We ran RPBE on ordered Cd0.5Zn0.5Se0.5Te0.5 (P3m1) and found that its enthalpy of formation is -0.5 eV atom⁻¹.